Computed values

ZrVC₂ (space group P4/mmm, No. 123), Vac_C⁰ defect (next to 4 V and 2 Zr), +1.5% biaxial (001) strain, 32-atom supercell, elemental reference states / PBEsol / E_form: -1.5 eV
InAl2N3 (space group P3m1), neutral Al vacancy (site 3 of 4), 48-atom cell, from the pure elements / AM05 (remark: doubtful: it includes the strain energy of another functional's geometry) / E_form: 9.0 eV
Ge₇Si (space group C2/m, No. 12), V_Ge⁰ defect (site 4 of 5), 32-atom supercell, Ge-rich conditions / PBEsol / E_form: 2.5 eV
In2SbAs (space group P-4m2), neutral As vacancy, 32-atom cell, from the pure elements / LDA (remark: doubtful: it includes the strain energy of another functional's geometry) / E_form: 2.6 eV
Si₆C₅Ge (space group Pmm2, No. 25), V_C⁰ defect (site 1 of 3), 48-site supercell, all Δμ = 0 relative to the elemental phases / PBEsol / E_form: 3.2 eV
zinc-blende aluminum antimonide, Al_Sb⁰ defect, 32-atom supercell, Al-rich conditions / r2SCAN+D4 (remark: doubtful: it includes the strain energy of another functional's geometry) / E_form: 2.3 eV
Rb₂Li₂SeS (space group P2₁/m, No. 11), V_S⁰ defect, 24-site supercell, all Δμ = 0 relative to the elemental phases / PBE+D3 (remark: doubtful: it includes the strain energy of another functional's geometry) / E_form: 5.0 eV
Y3AlN4 (space group P-43m), neutral N vacancy, 32-atom cell, from the pure elements / r2SCAN / E_form: 3.3 eV
SnSi4C5 (space group R3m), neutral Sn-on-Si antisite (site 3 of 4), 40-atom cell, from the pure elements / PBEsol / E_form: 2.6 eV
Ta₂NbSi₆ (space group C222, No. 21), Si_Ta⁰ defect, 36-site supercell, all Δμ = 0 relative to the elemental phases / AM05 (remark: doubtful: it includes the strain energy of another functional's geometry) / E_form: 4.2 eV
Pt (space group Fm-3m), neutral Pt vacancy, 27-atom cell, from the pure elements / PBE / E_form: 0.7 eV [measured: Pt (Fm-3m): vacancy formation energy = 1.4 eV (quenched-in resistivity)]
Ga₆P₅As (space group P3m1, No. 156), V_P⁰ defect (site 3 of 5), 36-site supercell, all Δμ = 0 relative to the elemental phases / PBEsol (remark: doubtful) / E_form: 3.4 eV
TiSnS₃Se (space group P3m1, No. 156), Ti_Sn⁰ defect, +1.6% biaxial (0001) strain, 24-atom supercell, elemental reference states / LDA (remark: doubtful: it includes the strain energy of another functional's geometry) / E_form: -2.3 eV
germanium nitride (Ge₃N₄) (space group I4̄3d, No. 220), V_Ge⁰ defect, 28-atom supercell, Ge-rich conditions / MACE-MPA-0 (machine-learned potential) / E_form: 7.8 eV
MgZnGa₄O₈ (space group F4̄3m, No. 216), Zn_Ga⁰ defect, 28-site supercell, all Δμ = 0 relative to the elemental phases / vdW-DF-C09 (remark: doubtful: it includes the strain energy of another functional's geometry) / E_form: 2.8 eV
CSi₃ (space group P4̄m2, No. 115), Cᵢ⁰ defect, 32-atom supercell, Si-rich conditions / PBEsol / E_form: 0.2 eV
Sc2YAlO6 (space group Cm), neutral Sc vacancy (site 1 of 2), 30-atom cell, from the pure elements / MACE-MPA-0+D3(BJ) (machine-learned potential) / E_form: 10.3 eV
WMoS₄ (space group P6̄m2, No. 187), V_Mo⁰ defect, 24-site supercell, all Δμ = 0 relative to the elemental phases / MACE-MPA-0+D3(BJ) (machine-learned potential) / E_form: 5.6 eV
monoclinic indium tantalate, V_O⁰ defect (next to 1 In and 2 Ta), 24-site supercell, all Δμ = 0 relative to the elemental phases / PBE / E_form: 4.2 eV
ScAl₇N₈ (space group Pm, No. 6), Sc_Al⁰ defect (site 4 of 7), 32-site supercell, all Δμ = 0 relative to the elemental phases / LDA (remark: doubtful: it includes the strain energy of another functional's geometry) / E_form: -0.5 eV
Ga2Al2GeO8 (space group Cm), neutral Al vacancy (4-fold site), 26-atom cell, from the pure elements / PET-OMat-S (machine-learned potential) / E_form: 11.9 eV
HfSiC2 (space group P3m1), neutral Si vacancy (site 1 of 3), 36-atom cell, from the pure elements / r2SCAN / E_form: 6.7 eV
Ti₃Al₅ (space group Pmmm, No. 47), V_Ti⁰ defect (next to 10 Al and 2 Ti), 32-atom supercell, Al-rich conditions / MACE-MPA-0 (machine-learned potential) / E_form: 0.9 eV
HfZrTiN₃ (space group P3m1, No. 156), Ti_Zr⁰ defect, +1.5% biaxial (0001) strain, 24-atom supercell, elemental reference states / PBEsol / E_form: 0.4 eV
Rb₂KTaO₈ (space group I4̄2m, No. 121), V_O⁰ defect (site 2 of 2), 24-site supercell, all Δμ = 0 relative to the elemental phases / r2SCAN (remark: doubtful: it includes the strain energy of another functional's geometry) / E_form: 0.0 eV
AgCd (space group Pm-3m), neutral Ag vacancy, 32-atom cell, Ag-rich / PET-MAD-S 1.6 (machine-learned potential) / E_form: 0.3 eV
CdHgSSe (space group Pmm2, No. 25), S_Hg⁰ defect, 32-site supercell, all Δμ = 0 relative to the elemental phases / PET-MAD-S 1.6 (machine-learned potential) / E_form: 2.0 eV
IrCo₃ (space group P6̄m2, No. 187), V_Co⁰ defect (next to 9 Co and 3 Ir), 36-atom supercell, Co-rich conditions / PBEsol / E_form: 2.0 eV
B4 magnesium oxide, V_O⁰ defect, 36-atom supercell, Mg-rich conditions / PBEsol+D3 (remark: doubtful: it includes the strain energy of another functional's geometry) / E_form: 0.9 eV
GeC₇ (space group P4̄3m, No. 215), Liᵢ⁰ defect, 64-atom supercell, Ge-rich conditions / PBE (remark: doubtful) / E_form: 5.2 eV
Ge₃Si₅ (space group Pmm2, No. 25), V_Ge⁰ defect (site 3 of 3), 32-atom supercell, Ge-rich conditions / PBEsol / E_form: 3.3 eV
galena (lead sulfide), V_S⁰ defect, 32-atom supercell, S-rich conditions / r2SCAN (remark: doubtful: it includes the strain energy of another functional's geometry) / E_form: 2.8 eV